Sr2PdNiAs4 (space group Amm2), (010) surface, 11.1 Å film | vdW-DF3-opt2 | density of states within about 0.2 eV of the Fermi energy: 0.570 states/eV per atom
Ba2Zn6In (space group P-3m1) | HSE06 | formation enthalpy: -0.19 eV atom⁻¹